Simulation summary

| Crystal | System | Method | Remark | Base-10 logarithm of the per-site net rate in s⁻¹ at 150 °C, assuming no competing reactions | Base-10 logarithm of the per-site net rate in s⁻¹ at 250 °C, assuming no competing reactions | Base-10 logarithm of the per-site net rate in s⁻¹ at 350 °C, assuming no competing reactions |
|---|---|---|---|---|---|---|
| a-SiO2 (4.1 OH/nm²) | reaction O-[C4H12NSi]* + HfCp(OMe)3 → O-Hf(C5H5)(OMe)2* + [C4H12NSi]OMe (HfCp(OMe)3 = (cyclopentadienyl)trimethoxohafnium) at a full inhibitor layer of bis(dimethylamino)dimethylsilane (bound by SiMe2(NMe2)2 + H* → SiC4H12N* + C2H7N; 2.1 per nm²), less one molecule per cell,, 1.45 nm² periodic slab, gas held at 10 Pa | transition-state theory on r2SCAN+rVV10 | not checked against measurements; from a constrained structure, not a true saddle; one patch of a glass that a learned potential made; the reference layer relaxed to a lower form; the slab has a lower form; with estimated vibrations | -13.3 | -11.8 | -10.7 |